pristine Mo(110), ordered monolayer of the thiol C11H24S (R-SH → RS* + ½ H2, R = undecyl), areal density 3.58 nm⁻², 1-molecule supercell; rev-vdW-DF2 (remark: not checked against measurements); reaction energy per molecule relative to the uncoated surface and gas-phase molecules (negative = favorable): -3.38 eV; reaction energy per unit area relative to the uncoated surface and gas-phase molecules (negative = favorable): -12.1 eV/nm²; Φ<sub>bare</sub>: 4.82 eV